Simulation summary

At the r2SCAN+rVV10 level, initially bare MgO(100), after adsorbing 5.7 HCl per nm² (1.41 nm² cell) (remark: a rebuilt layer, which a real surface needn't reach) shows a mean QTAIM (Bader) atomic charge of added Cl bonded to 2 Mg of -0.85 e and a r(Cl-Mg), average bond length for added Cl atoms bonded to 2 Mg of 2.431 Å.

At the RPBE + transition-state theory with a kT/h prefactor level, a Ge dangling bond (backed by three Ge) near the interface of GeO2 on Ge(001) (model 2) (2.3 Å into the Ge from interface 1, total charge 0, reaction: Ge• + H2 → Ge-H + H) (remark: one path at one site in one model; the released atom ends up bonded, not free; not checked against measurements) shows a log10(k_forward [s⁻¹]), ZPE included, at 125 °C of 1.1 and a log10(k_forward [s⁻¹]), ZPE included, at 400 °C of 6.2.

According to r2SCAN+rVV10, the reaction Mo(CO)6 → MoC6O6(NH2)* (in which the surface's Si-N bond parts, with what it took from the surface in brackets) on amorphous Si3N4 with 4.3 NH2 and 4.3 NH per nm² (1.16 nm² cell) (remark: not checked against measurements; its edge-sharing tetrahedra may be unusually reactive; one patch of a glass that a learned potential made; the slab has a lower form) has a reaction energy from the separated reactants to the adsorbed products, with the surface annealed of -0.60 eV.

According to PBEsol, W substituting for Al at the Σ3 (112)[1-10] symmetric tilt grain boundary in CsCl-type RhAl (one solute atom per 0.87 nm²) (remark: not checked against measurements) has an energy of the solute at its most stable segregation site minus that on a substitutional site in bulk RhAl of -0.91 eV.

According to HSE06, F on O's site in amorphous In-Ga-Zn oxide (In:Ga:Zn = 2:1:2) (at an O site originally bonded to Ga at 1.94 Å, Zn at 1.98 Å, Zn at 1.99 Å, In at 2.22 Å) (remark: a learned potential made the glass; not checked against measurements; one site in one model) has an energy of reaction of ½F2 with the oxygen vacancy of charge 0 to give a filled site of charge +1 (Fermi level at the bottom of the conduction band, negative if energetically favourable) of -4.90 eV and an energy of reaction of ½F2 with the oxygen vacancy of charge +2 to give a filled site of charge +1 (Fermi level at the bottom of the conduction band, negative if energetically favourable) of -5.05 eV.

At the HSE06 on r2SCAN+rVV10 geometries level, an (010)-oriented 180° domain boundary in polar orthorhombic ZrO2, space group Pca2_1 (with the tetragonal pattern kept and the polar layers in register) (remark: not checked against measurements) shows a theoretical energy band gap (of a single domain, on the supercell's k-mesh) of 5.53 eV, a theoretical energy band gap (with the walls, on the supercell's k-mesh) of 5.53 eV, a valence-band edge shift with respect to the single domain of 0.03 eV and a conduction band offset relative to a single domain of 0.03 eV.

According to r2SCAN+rVV10, CO/bixbyite-Y2O3(111) (clean surface) (molecularly adsorbed at 0.52 per nm²) has an energy cost of deforming the surface to its adsorbed geometry of 0.02 eV, an E(adsorbate in adsorbed geometry) − E(relaxed free adsorbate) of 0.00 eV, an interaction energy of adsorbate and substrate frozen in their adsorbed geometries of -0.52 eV, an E_ads,nl (nonlocal dispersion part of the adsorption energy) of -0.11 eV, an adsorption-induced change in zero-point energy of 0.04 eV and a highest adsorbate harmonic frequency of 2162 1/cm.

According to rev-vdW-DF2, the reaction Ni(CH2CHCH2)2* → Ni(CH2CHCH2)* + CH2CHCH2* on Ni(111) (remark: close to its periodic image, so may depend on the cell's size; it probably has a faster way to split; DFT didn't follow the whole path) has a Ni-C bond length in the transition state (breaking bond) of 3.30 Å, an imaginary frequency of the transition state (magnitude, rigid slab) of 43 1/cm, a net Bader charge on the adsorbate in the activated complex of -0.43 e and a ZPVE correction to the forward barrier height of -0.02 eV.

At the r²SCAN level, a-In-Ga-Zn-O (In:Ga:Zn = 1:1:4) containing an H_i defect (156-atom cell, configuration 4) (remark: a learned potential made the glass; the activation energy is too high, to judge by measurements) shows a long-range migration barrier from the lowest-energy site, charge state +1 of 1.03 eV.

According to transition-state theory on HSE06-D3(BJ)//r2SCAN+rVV10, the reaction Mo(cht)(CO)3 → Mo(cht)(CO)2* + CO (Mo(cht)(CO)3 = tricarbonyl(cycloheptatriene)molybdenum) at a full inhibitor layer of ethanol (bound by EtOH + OH* → C2H5O* + H2O; 5.4 per nm²), less one molecule per cell, on amorphous Al2O3 with 7.2 OH/nm² (1.11 nm² slab cell, gas phase at 10 Pa) (remark: not checked against measurements; a spectator ligand has slipped on or left its metal; from a constrained structure, not a true saddle; one patch of a glass that a learned potential made; the separated products may be too high; the slab has a lower form; with estimated vibrations) has a log₁₀ of the net reaction rate per surface site (s⁻¹) at 150 °C, side reactions ignored of -31.2, a log₁₀ of the net reaction rate per surface site (s⁻¹) at 250 °C, side reactions ignored of -25.7 and a log₁₀ of the net reaction rate per surface site (s⁻¹) at 350 °C, side reactions ignored of -21.9.

At the harmonic transition-state theory on r2SCAN+rVV10//rev-vdW-DF2 level, the reaction SiHI* → SiI* + H* on Ni/Si-terminated NiSi(010) (axes b < a < c) (remark: the same calculation in rev-vdW-DF2 missed its lab check on barriers) shows a log10 of the forward rate constant in s⁻¹ at 200 °C of 8.2, a log10 of the forward rate constant in s⁻¹ at 300 °C of 9.1, a log10 of the forward rate constant in s⁻¹ at 400 °C of 9.7 and a log10 of the site-normalized backward rate constant in s⁻¹ at unit coverages, 300 °C of 6.6.

At the harmonic transition-state theory on r2SCAN+rVV10//rev-vdW-DF2 level, the surface reaction CCHCHCC_ads → CCHCHC_ads + C_ads over Ir(211) (remark: the same calculation in rev-vdW-DF2 missed its lab check on barriers; the barrier may be too low, as DFT didn't follow the whole path) shows a log10 of the forward rate constant in s⁻¹ at 200 °C of -0.3, a log10 of the forward rate constant in s⁻¹ at 300 °C of 2.1, a log10 of the forward rate constant in s⁻¹ at 400 °C of 3.8 and a log10 of the site-normalized backward rate constant in s⁻¹ at unit coverages, 300 °C of 0.6.